Cs$_3$Ag$_2$HP$_4$O$_{14}$ (P$\bar{1}$) by DFT (r2SCAN) → net spin moment 0.0 μ_B/atom
LiMgRhH6 (P-43m) by DFT (r2SCAN) → rhodium electric field gradient (V$_{zz}$) -0.68 ×10²¹ V/m², electric field gradient asymmetry η at the rhodium nucleus 0.00
K$_2$PtS$_2$ (Immm) by r²SCAN shifted to the HSE06 gap → refractive index n along [100] at λ = 589 nm 2.73, refractive index at 589 nm for light polarized along b 2.35, n$_c$(589 nm) 2.00
La$_3$Ag$_4$Au$_4$ (Immm) by DFT (r2SCAN) → imaginary part of the interband dielectric function at 3 eV 5.8, imaginary part of the interband dielectric function at 5 eV 6.9